## ordered Ba0.8Sr0.2O [I4/mmm]
rigid-ion Morse (force field) results
lowest Γ-point phonon frequency excluding acoustic modes (imaginary reported as negative): 39.86 cm-1

## wurtzite AlAs [P63mc]
GFN1-xTB (tight binding) results
lowest Γ-point phonon frequency excluding acoustic modes (imaginary reported as negative): 38.34 cm-1

## B4PN3 [P-43m]
PBEsol results
lowest Γ-point phonon frequency excluding acoustic modes (imaginary reported as negative): 476.0 cm-1
average ε_∞: 6.175
orientationally averaged refractive index in the long-wavelength limit: 2.485
n_e − n_o: 0.000

## In2AlP2As [P3m1]
PBEsol results
lowest Γ-point phonon frequency excluding acoustic modes (imaginary reported as negative): 42.07 cm-1

## CrB-type nickel monoboride
PBEsol results
lowest Γ-point phonon frequency excluding acoustic modes (imaginary reported as negative): 207.8 cm-1

## orthorhombic barium metaplumbate, +1% [100] uniaxial strain, lateral dimensions fixed
r²SCAN results
lowest Γ-point phonon frequency excluding acoustic modes (imaginary reported as negative): 54.01 cm-1

## PtS2 (platinum disulfide) [P-3m1]
GFN1-xTB (tight binding) results
lowest Γ-point phonon frequency excluding acoustic modes (imaginary reported as negative): -249.0 cm-1

## TaSi2C3 [P3m1]
SevenNet-0 (machine-learned potential) results
lowest Γ-point phonon frequency excluding acoustic modes (imaginary reported as negative): 48.26 cm-1